First-principles data

| Crystal | Space group | Case | Functional | Remark | Result | experimental value |
|---|---|---|---|---|---|---|
| ilmenite-type MgGeO3 | R-3 | -1% uniaxial strain along [0001] | CHGNet 0.3.0+D3(BJ) (machine-learned potential) | - | energy relative to the unstrained structure 0.530 meV atom⁻¹; stress along the uniaxial loading direction (positive for tension) -1.661 GPa | - |
| rhombohedral PbHg3SeTe3 | R3m | - | vdW-DF3-opt1 | - | average volume per atom 36.2 Å³ per atom | - |
| orthorhombic Ca2MgPd2 | Immm | +1.6% biaxial strain in the (001) plane | DFT-r2SCAN | without LO-TO splitting | ω_max(Γ) 260 cm^-1 | - |
| alpha-quartz silicon(IV) oxide | - | - | DFT-HSE06 | - | computed energy gap 7.70 eV | band gap = 9.0 eV (quartz, approximate) |
| monoclinic NbVO5 | P2_1/m | - | HSE06+D3(BJ) | - | computed energy gap 3.30 eV | - |
| Pt2Ni2GeSi | P4mm | - | PET-OMat-S (machine-learned potential) | - | ΔHf -0.51 eV atom⁻¹ | - |
| Zr3B4 | Immm | on the lattice of Nb3B4 | DFT-r2SCAN | without LO-TO splitting | ω_max(Γ) 848 cm^-1 | - |
| trigonal Ta2Mo2CN | P-3m1 | - | WC | - | electronic density of states near the Fermi level (within about 0.2 eV) 0.557 states/eV per atom | - |
| monoclinic trihafnium tetranitride (Hf3N4) | C2/m | -2.25% biaxial strain in the (001) plane, other dimensions held | DFT-PBEsol | - | lowest zone-centre optic mode frequency (negative when imaginary) 108.4 cm^-1 | - |
| orthorhombic Hf5Cr | Cmmm | on the lattice of Ti5Cr | DFT-r2SCAN | without LO-TO splitting | ω_max(Γ) 275 cm^-1 | - |
| monoclinic Na2MoO2S2 | C2/c | - | DFT-PBEsol | doubtful: it relaxed to a cell whose proportions differ from the given one's by over 8% | compression modulus 11 GPa | - |
| monoclinic La3Tl3Se2STe3 | Cm | - | MACE-MPA-0 (machine-learned potential) | - | ΔHf -1.34 eV atom⁻¹ | - |
| monoclinic Hf2Zr2GeSi | C2 | - | DFT-r2SCAN | - | average bond length from Hf to its 15 closest atoms 3.209 Å; average bond length from Zr to its 15 closest atoms 3.210 Å | - |
| rhombohedral Li2TiI6 | R-3 | - | PET-OMAD-S+D3(BJ) (machine-learned potential) | - | average volume per atom 28.2 Å³ per atom | - |
| monoclinic ScSb3Se4Te2 | Pm | - | r2SCAN-L | doubtful: it includes the strain energy of another functional's geometry | ΔHf -0.53 eV atom⁻¹ | - |
| triclinic YAl2ScO6 | P1 | - | DFT-PBEsol | - | lowest zone-centre optic mode frequency (negative when imaginary) 97.80 cm^-1; average electronic part of the relative permittivity 4.026; directionally averaged long-wavelength refractive index 2.007 | - |